{"formula": "Ag5Al3", "sg": "Fmm2, No. 42", "xc": "r²SCAN", "N_4d(EF) of Ag in states/(eV·Ag atom)": 0.056, "N_3p(EF) of Al in states/(eV·Al atom)": 0.38}
{"formula": "Mg8Rh2Zn", "sg": "C2/m, No. 12", "xc": "r²SCAN", "N_4d(EF) of Rh in states/(eV·Rh atom)": 0.24, "N_3d(EF) of Zn in states/(eV·Zn atom)": 0.004}
{"formula": "Fe3Ni7", "sg": "C2/m", "xc": "r²SCAN", "N_3d(EF) of Fe in states/(eV·Fe atom)": 0.40, "N_3d(EF) of Ni in states/(eV·Ni atom)": 0.56}
{"formula": "CoS4V2", "sg": "C2/m, No. 12", "xc": "r²SCAN", "N_3d(EF) of Co in states/(eV·Co atom)": 0.084, "N_3d(EF) of V in states/(eV·V atom)": 0.12, "N_3p(EF) of S in states/(eV·S atom)": 0.018}